{"compound": "Sr₃Sn₂O₇", "space_group": "No. 63", "method": "HSE06 with spin-orbit coupling where it matters, at 300 K", "n-type DOS effective mass md* at the HSE06 level [m₀]": 0.41}
{"compound": "cadmium pyroantimonate", "space_group": "No. 227", "method": "HSE06 with spin-orbit coupling where it matters, at 300 K", "n-type DOS effective mass md* at the HSE06 level [m₀]": 0.24}
{"compound": "aragonite (calcium carbonate)", "method": "HSE06 with spin-orbit coupling where it matters, at 300 K", "n-type DOS effective mass md* at the HSE06 level [m₀]": 0.99}
{"compound": "sinoite (disilicon dinitride oxide)", "method": "HSE06 with spin-orbit coupling where it matters, at 300 K", "n-type DOS effective mass md* at the HSE06 level [m₀]": 0.47}
{"compound": "Cd2GeO4", "space_group": "Pnma", "method": "HSE06 with spin-orbit coupling where it matters, at 300 K", "n-type DOS effective mass md* at the HSE06 level [m₀]": 0.31}
{"compound": "Ti3SnO8", "space_group": "P2", "method": "HSE06 with spin-orbit coupling where it matters, at 300 K", "n-type DOS effective mass md* at the HSE06 level [m₀]": 1.64}
{"compound": "powellite (calcium molybdate)", "method": "HSE06 with spin-orbit coupling where it matters, at 300 K", "n-type DOS effective mass md* at the HSE06 level [m₀]": 2.65}
{"compound": "Sr₃Zr₂O₇", "space_group": "No. 139", "method": "HSE06 with spin-orbit coupling where it matters, at 300 K", "n-type DOS effective mass md* at the HSE06 level [m₀]": 1.04}
{"compound": "ZnInAsTe", "space_group": "No. 160", "system": "carriers: electrons", "method": "HSE06 with spin-orbit coupling where it matters, at 300 K", "n-type DOS effective mass md* at the HSE06 level [m₀]": 0.06}
{"compound": "magnesium tin nitride", "space_group": "No. 33", "method": "HSE06 with spin-orbit coupling where it matters, at 300 K", "n-type DOS effective mass md* at the HSE06 level [m₀]": 0.20}
{"compound": "Zn₂AlO₂N", "space_group": "No. 36", "method": "HSE06 with spin-orbit coupling where it matters, at 300 K", "n-type DOS effective mass md* at the HSE06 level [m₀]": 0.30}
{"compound": "YInO3", "space_group": "Pnma", "method": "HSE06 with spin-orbit coupling where it matters, at 300 K", "n-type DOS effective mass md* at the HSE06 level [m₀]": 0.38}
{"compound": "Y₃ScO₆", "space_group": "No. 206", "system": "carriers: electrons", "method": "HSE06 with spin-orbit coupling where it matters, at 300 K", "n-type DOS effective mass md* at the HSE06 level [m₀]": 0.64}
{"compound": "Ga4Al2O9", "space_group": "P-3c1", "method": "HSE06 with spin-orbit coupling where it matters, at 300 K", "n-type DOS effective mass md* at the HSE06 level [m₀]": 0.31}
{"compound": "ordered Mg₀.₂₅Cd₀.₇₅O", "space_group": "No. 215", "method": "HSE06 with spin-orbit coupling where it matters, at 300 K", "n-type DOS effective mass md* at the HSE06 level [m₀]": 0.24}
{"compound": "SnWO4", "space_group": "Pnna", "method": "HSE06 with spin-orbit coupling where it matters, at 300 K", "n-type DOS effective mass md* at the HSE06 level [m₀]": 3.19}
{"compound": "indium metaphosphate", "space_group": "No. 9", "method": "HSE06 with spin-orbit coupling where it matters, at 300 K", "n-type DOS effective mass md* at the HSE06 level [m₀]": 0.59}
{"compound": "strontium metasilicate", "space_group": "No. 221", "method": "HSE06 with spin-orbit coupling where it matters, at 300 K", "n-type DOS effective mass md* at the HSE06 level [m₀]": 0.34}
{"compound": "cubic PbTiO3", "space_group": "Pm-3m", "method": "HSE06 with spin-orbit coupling where it matters, at 300 K", "n-type DOS effective mass md* at the HSE06 level [m₀]": 3.79}
{"compound": "barium bromate", "space_group": "No. 15", "method": "HSE06 with spin-orbit coupling where it matters, at 300 K", "n-type DOS effective mass md* at the HSE06 level [m₀]": 3.35}
{"compound": "SrMg₂Sb₂", "space_group": "No. 164", "system": "carriers: electrons", "method": "HSE06 with spin-orbit coupling where it matters, at 300 K", "n-type DOS effective mass md* at the HSE06 level [m₀]": 1.06}
{"compound": "CaSn(BO₃)₂", "space_group": "No. 148", "method": "HSE06 with spin-orbit coupling where it matters, at 300 K", "n-type DOS effective mass md* at the HSE06 level [m₀]": 0.71}